## KSrRhH6 in F-43m
DFT-PBEsol results
static k value: 8

## CsKAg2O4 in C2, -3% biaxial strain in the (001) plane
DFT-r2SCAN results
static k value: 7

## Zn5S3Se2 in C2
DFT-r2SCAN results
static k value: 9

## SnC in R3m
DFT-r2SCAN results
remark: doubtful
static k value: 13

## HfAuGa in F-43m
DFT-PBEsol results
remark: doubtful
static k value: 23

## Cs2NaInH6 in Fm-3m
DFT-PBEsol results
static k value: 10

## Cd4SrO5 in I4/m
DFT-r2SCAN results
static k value: 21

## MgB2GeN4 in I-42m, -2.4% uniaxial strain along [100]
DFT-PBEsol results
static k value: 11

## YTlSe2 in P6_3/mmc, +2% biaxial strain in the (0001) plane, other dimensions held
DFT-r2SCAN results
static k value: 24

## Li5CuO2Te in P4/mmm
DFT-PBEsol results
static k value: 11

## ordered Ga0.75Al0.25P0.25As0.75 in Pmm2
DFT-PBEsol results
remark: doubtful
static k value: 14

## BaYAgSTe2 in Cmcm
DFT-r2SCAN results
static k value: 17

## ZrRhAs in F-43m
DFT-r2SCAN results
static k value: 21

## barium aluminum niobate (Ba2AlNbO6) in Fm-3m
DFT-PBEsol results
remark: doubtful: two programs disagree under PBEsol
static k value: 26

## AgCuAl2S4 in I-42m
DFT-PBEsol results
remark: doubtful
static k value: 9

## BaZn2O3 in Immm
DFT-r2SCAN results
static k value: 24